- tetragonal Sr2Pd4As3 (space group #119), ε_biax = -1% in the (001) plane: GGA-PBEsol near-Fermi-level density of states (DOS, window half-width ≈ 0.2 eV) 0.511 states/eV per atom, strain energy per atom 1.901 meV per atom, average in-plane stress (tensile positive) -1.288 GPa
- tetragonal FeNiCu2 (space group #119): HSE near-Fermi-level density of states (DOS, window half-width ≈ 0.2 eV) 0.162 states/eV per atom, degree of spin polarisation around EF 35.94 %, max. atomic spin moment ms 3.484 μ_B
- trigonal Sn3SSe2Te3 (space group #156), at the lattice parameters of Pt3SSe2Te3: HSE calculated bandgap energy 0.00 eV
- MnTiF6 (space group Fm-3m), -1.5% biaxial strain in the (111) plane: GGA-PBEsol magnetization M 0.62 μ_B/atom
- rhombohedral AuNbN2 (space group #166): PET-OMAD-S (machine-learned potential) (remark: without LO-TO splitting) highest phonon wavenumber at q = 0 (without LO–TO splitting) 718 cm^-1
- CoLa2MnO6 (space group R-3): AM05 near-Fermi-level density of states (DOS, window half-width ≈ 0.2 eV) 0.545 states/eV per atom, degree of spin polarisation around EF -81.57 %, max. atomic spin moment ms 2.840 μ_B
- cubic Fe7Ge (space group #225): SevenNet-l3i5 (machine-learned potential) Voigt–Reuss–Hill shear modulus 29.77 GPa, aggregate Young's modulus Y (VRH) 84.13 GPa, C11 166.8 GPa, C12 158.5 GPa, C44 80.38 GPa, Poisson's ratio (Hill) 0.413
- SnGeSeTe (space group Pm): rev-vdW-DF2 mean atomic volume 27.8 Å3/atom
- rhombohedral Ir4As4Te3Se (space group #146): r²SCAN mean atomic volume 19.4 Å3/atom
- orthorhombic Cr2Zn2CoNi (space group #38): GGA-PBEsol calculated bandgap energy 0.00 eV
- monoclinic BiTeS (space group #12), ε_biax = -1% in the (001) plane: GGA-PBEsol lattice parameter along the a axis 14.68 Å, lattice parameter b 4.223 Å, unit cell dimension c 5.637 Å, density ρ 7.011 g cm⁻³, mean nearest-neighbour distance 2.771 Å, shortest bond length from S to its first coordination sphere 2.714 Å
- orthorhombic WSiO4 (space group #25), ordered, space group Pmm2, 40% unlike pairs: LAK calculated bandgap energy 0.00 eV